Mo(110), with half a layer of O in threefold hollows (2×1), surface O atom (bonded to 3 Mo, and to Zr of the adsorbate; 0.1 Å above the adsorbate-free surface's top heavy atom; one of 2 alike) beside reacted ZrCp(NMe2)3 (split into C9H17N2Zr (on Mo and O) and C2H6N (on Mo)), coverage 0.89 per nm²; r2SCAN+rVV10 (remark: other products may be lower); shortest O–Mo bond length: 2.06 Å; longest O-Mo bond distance: 2.15 Å; O–Zr bond length to the adsorbate: 2.22 Å